With DFT (r2SCAN), we obtain for the (01-12) surface of MgZrB2O6 (R-3) a surface energy of 0.91 J/m2.
With DFT (r2SCAN), we obtain for the (001) surface of Cd2CaO3 (Cmcm) a surface energy of 0.64 J/m2.
With DFT (r2SCAN), we obtain for the (103) surface of NbNiAs2 (Pnma) (no spin) a surface energy of 1.32 J/m2.
With DFT (r2SCAN), we obtain for the (110) surface of LiBiSi2O6 (C2/c) a surface energy of 0.56 J/m2.
With DFT (r2SCAN), we obtain for the (110) surface of Mn (Im-3m) a surface energy of 1.52 J/m2.
With DFT (r2SCAN), we obtain for the (110) surface of Ac3TlO6 (Cmc21) a surface energy of 0.77 J/m2.
Calculations on the (01-12) surface of Ni9Mg2La (R-3m) with DFT (r2SCAN) yield a surface energy of 1.82 J/m2.
Calculations on the (010) surface of orthorhombic GaFeO3 with r2SCAN+U yield a surface energy of 1.43 J/m2.
Calculations on the (110) surface of PbNaF3 (Pnma) with DFT (r2SCAN) yield a surface energy of 0.38 J/m2.
Calculations on the (001) surface of Ir2ThSi2 (P4/nmm) with DFT (r2SCAN) yield a surface energy of 1.88 J/m2.
With DFT (r2SCAN), we obtain for the (010) surface of Mg5Y3 (Cmmm) a surface energy of 0.98 J/m2.
Calculations on the (10-17) surface of MgSc2O (R-3m) with DFT (r2SCAN) yield a surface energy of 1.20 J/m2.
Calculations on the (001) surface of alpha-WB (I41/amd) with DFT (PBEsol) yield a surface energy of 3.04 J/m2.
Calculations on the (211) surface of Ga3Lu2La3O12 garnet with DFT (r2SCAN) (remark: may be polar) yield a surface energy of 1.56 J/m2.
With DFT (r2SCAN), we obtain for the (101) surface of InCu2BS4 (I-4) a surface energy of 0.38 J/m2.
With r2SCAN+rVV10, we obtain for the (150) surface of Zr2CuSi4 (Cmcm) a surface energy of 2.02 J/m2.
With DFT (r2SCAN), we obtain for the (001) surface of Hf3TiO8 (I-42m) a surface energy of 1.33 J/m2.
Calculations on the (001) surface of SnMgCu2Se4 (I-42m) with DFT (r2SCAN) (remark: may be polar) yield a surface energy of 0.91 J/m2.
With DFT (r2SCAN), we obtain for the (001) surface of Zr4Zn2O (C2/m) a surface energy of 1.81 J/m2.
With DFT (r2SCAN), we obtain for the (111) surface of ZnHf2Sb3 (P-4m2) a surface energy of 0.94 J/m2.
Calculations on the (010) surface of Sc4LiSe5S (C2/m) with DFT (r2SCAN) yield a surface energy of 0.43 J/m2.
With DFT (r2SCAN), we obtain for the (010) surface of K2Zn3SiAs4 (C222) a surface energy of 0.28 J/m2.
Calculations on the (111) surface of IrGd (Cmcm) with DFT (r2SCAN) yield a surface energy of 1.23 J/m2.
With r2SCAN+rVV10, we obtain for the (010) surface of Ca3In4Sn (Cmcm) a surface energy of 0.66 J/m2.